formula & symmetry & system & theory & remark & result \\
\hline
C$_{16}$H$_{18}$Au$_{2}$Cl$_{2}$S$_{2}$ & #14 & recoil-free γ-ray resonance absorption by gold-197 & r2SCAN+rVV10 & - & Mössbauer quadrupole splitting of gold -5.32 mm/s; V$_{zz}$(Au) -50.1 ×10²¹ V/m²; η of the EFG at Au 0.13 \\
AgCu$_{2}$SbSe$_{4}$ & #121 & - & HSE06 + SOC & - & undoped conductivity σ divided by scattering time τ at room temperature 0.0052 ×10¹⁸ per Ω m s; undoped conductivity σ divided by scattering time τ at 600 K 0.19 ×10¹⁸ per Ω m s; undoped conductivity σ divided by scattering time τ at 900 K 0.78 ×10¹⁸ per Ω m s \\
IrSb2 & Pnnm & 193Ir Mössbauer spectrum & r²SCAN & - & Mössbauer quadrupole splitting of iridium 3.90 mm/s; V$_{zz}$(Ir) 24.9 ×10²¹ V/m²; η of the EFG at Ir 0.31 \\
BiGaTeO$_{6}$ & #149 & Sn replacing Bi (Sn$_{\mathrm{Bi}}$), Δμ at the growth limit of lowest defect ΔH$_{f}$ & r2SCAN with HSE06 band edges & further charges may be stable & formation energy at the VBM for charge state +1 0.06 eV \\
Ni$_{4}$IrPt$_{5}$ intermetallic & #123 & recoil-free γ-ray resonance absorption by iridium-193 & r²SCAN & - & Mössbauer quadrupole splitting of iridium 0.24 mm/s; V$_{zz}$(Ir) 1.53 ×10²¹ V/m²; η of the EFG at Ir 0.00 \\
LaFeZnAl$_{2}$ intermetallic & #123 & - & r2SCAN + SOC & - & orbital moment of Fe for c-axis magnetisation 0.051 Bohr magnetons; orbital contribution to the Fe magnetic moment with spins oriented along the a axis 0.052 Bohr magnetons \\
cesium chromium bromide Cs$_{3}$Cr$_{2}$Br$_{7}$ & #139 & - & r²SCAN & - & magnon stiffness 141 meV Å²; exchange stiffness A 1.1 pJ/m \\
cobalt iron rhodium sulfide CoFeRh$_{4}$S$_{8}$ & #216 & - & r²SCAN & - & mean Bader basin volume V$_{Bader}$ of Co 13.6 Å³; mean Bader basin volume V$_{Bader}$ of Fe 13.5 Å³; mean Bader basin volume V$_{Bader}$ of Rh 13.7 Å³; mean Bader basin volume V$_{Bader}$ of S 19.7 Å³ \\
barium gold oxide Ba$_{4}$AuO & #88 & - & r²SCAN & - & resistivity–mean free path product along the worst axis 167 ×10⁻¹⁶ Ω m² \\
europium gold arsenide EuAuAs & #194 & - & r²SCAN & - & V$_{zz}$(Eu) -0.41 ×10²¹ V/m²; unsigned quadrupole coupling constant (QCC) of Eu 9.02 MHz; position of the highest-frequency peak in the europium NQR spectrum 2.71 MHz; V$_{zz}$(Au) 39.1 ×10²¹ V/m²; η of the EFG at Au 0.00 \\
Ba2Pt2Au & C2/c & 197Au Mössbauer spectrum & r²SCAN & - & Mössbauer quadrupole splitting of gold -3.31 mm/s; V$_{zz}$(Au) -31.2 ×10²¹ V/m²; η of the EFG at Au 0.06 \\
Zr$_{3}$IrPtAuZn$_{3}$ & #174 & recoil-free γ-ray resonance absorption by iridium-193 & r²SCAN & - & Mössbauer quadrupole splitting of iridium 6.09 mm/s; V$_{zz}$(Ir) 39.5 ×10²¹ V/m²; η of the EFG at Ir 0.00 \\